First-principles data

| compound | space group | case | functional | remark | result |
|---|---|---|---|---|---|
| RbBS₃ | P2₁/c, no. 14 | temp. 600 K | r²SCAN | - | cubic-to-harmonic force ratio in percent at classical thermal displacements 23; 4ph percentage of the scattering rate of heat-carrying modes 23; percentage of lattice thermal conductivity from wave-like tunnelling 34 |
| L10 iron palladium | - | - | r²SCAN | without LO-TO splitting | ω_max(Γ) 247 1/cm |
| SnGaZnSb₃ | Imm2, no. 44 | - | r2SCAN+rVV10 | - | avg. on-site spring constant k of Zn 95 N/m; avg. on-site spring constant k of Ga 115 N/m; avg. on-site spring constant k of Sn 139 N/m; avg. on-site spring constant k of Sb 136 N/m |
| GdKGeS₄ | P2₁, no. 4 | temp. 600 K | r2SCAN+rVV10 | - | intragranular κ_lat along the a axis (grain size 100 nm) 0.73 W/m·K; κL ∥ b (within one 100 nm grain) 0.61 W/m·K; intragrain lattice thermal conductivity along c for a grain size of 100 nm 0.36 W/m·K |
| Ir₂NbScSb₂ | Pmn2₁, no. 31 | - | HSE | - | electronic dielectric constant 14.6; n 3.82; optical birefringence 0.007; reflectance R (hν < Eg) 0.343; optical polarizability 23.9 Å³ per formula unit |
| Ni₃Cs₄F₁₀ | Cmce, no. 64 | - | r2SCAN+U | - | avg. on-site spring constant k of Cs 41 N/m; avg. on-site spring constant k of Ni 231 N/m; avg. on-site spring constant k of F 88 N/m |
| orthorhombic europium(II) iodide | Pbca, no. 61 | - | r2SCAN+rVV10 | - | avg. on-site spring constant k of Eu 57 N/m; avg. on-site spring constant k of I 45 N/m |
| GaPO₃Se | P1, no. 1 | - | r²SCAN | signs depend on the cell's orientation | e11 component of the piezoelectric stress tensor -0.04 C/m²; e12 component of the piezoelectric stress tensor -0.09 C/m²; e13 component of the piezoelectric stress tensor -0.13 C/m²; e14 component of the piezoelectric stress tensor 0.03 C/m²; e15 component of the piezoelectric stress tensor 0.03 C/m²; e16 component of the piezoelectric stress tensor 0.03 C/m² |
| Zn₂NiSc₃ | P4/mmm, no. 123 | - | r²SCAN | - | median phonon energy weighted by contribution to the resistivity at 77 K 9.2 meV |
| ThLiKSe₃ | Cmcm, no. 63 | temp. 300 K | r2SCAN+rVV10 | - | intragranular κ_lat along the a axis (grain size 100 nm) 2.0 W/m·K; κL ∥ b (within one 100 nm grain) 0.38 W/m·K; intragrain lattice thermal conductivity along c for a grain size of 100 nm 1.3 W/m·K |
| C₄H₅LiO₂ | C2/c, no. 15 | conduction electrons | r2SCAN+SOC | The electrons are so heavy that they may hop rather than move in bands, which the calculation assumes | thermopower at 600 K for a doping level of 1e+18 cm⁻³ -784 μV/K; thermopower at 600 K for a doping level of 1e+19 cm⁻³ -585 μV/K; thermopower at 600 K for a doping level of 1e+20 cm⁻³ -386 μV/K; thermopower at 600 K for a doping level of 1e+21 cm⁻³ -182 μV/K |
| ordered W₀.₂₅Mo₀.₇₅S₂ | P-6m2, no. 187 | free holes | r2SCAN+SOC | The undoped crystal's own electrons and holes change the coefficient by 10 μV/K or more up to 10¹⁸ per cm³ at 900 K, and the second set's often at heavier doping and lower temperature too. Those values hang on the gap, and on giving electrons and holes the same relaxation time. r2SCAN usually makes a gap too narrow | thermopower at 600 K for a doping level of 1e+18 cm⁻³ 539 μV/K; thermopower at 600 K for a doping level of 1e+19 cm⁻³ 342 μV/K; thermopower at 600 K for a doping level of 1e+20 cm⁻³ 160 μV/K; thermopower at 600 K for a doping level of 1e+21 cm⁻³ 59 μV/K |
| strontium hexahydroxozincate (Sr₂Zn(OH)₆) | P2₁/c, no. 14 | free holes | HSE06+SOC | - | thermopower at 300 K for a doping level of 1e+18 cm⁻³ 692 μV/K; thermopower at 300 K for a doping level of 1e+19 cm⁻³ 494 μV/K; thermopower at 300 K for a doping level of 1e+20 cm⁻³ 298 μV/K; thermopower at 300 K for a doping level of 1e+21 cm⁻³ 118 μV/K |
| InSe2 | C2/m | - | r2SCAN+SOC | The undoped crystal's own electrons and holes change the coefficient by 10 μV/K or more up to 10¹⁸ per cm³ at 600 K and up to 10¹⁹ at 900 K, and the second set's often at heavier doping and lower temperature too. Those values, of which some even have their sign reversed, hang on the gap, and on giving electrons and holes the same relaxation time. r2SCAN usually makes a gap too narrow. HSE06 gives these bands a gap of 0.87 eV | intrinsic Seebeck coefficient at 300 K -384 μV/K; intrinsic Seebeck coefficient at 600 K -181 μV/K; intrinsic Seebeck coefficient at 900 K -106 μV/K |
| C10H8AgClN2 | C2/c | - | r2SCAN+SOC | - | intrinsic carrier density at 900 K 6.4e+16 per cm³ |
| melilite-type ZnBa₂Ge₂OS₆ | - | temp. 300 K | r²SCAN | - | κL along a 2.1 W/m·K; LTC along the b-axis 2.1 W/m·K; lattice thermal conductivity along [001] 1.9 W/m·K |